The (10-10) surface of Mg6PtAg2 (P-3m1) (8.1 Å film) was studied in MS-PBEl (remark: doubtful: the cells may differ in a second way, such as a distortion that only some of them made, so their differences needn't come from the stated change), where its work function φ equals 3.69 eV.
A (110) film of CrAl (about 11 Å thick) was studied in WC (remark: doubtful), where its work function φ equals 4.24 eV.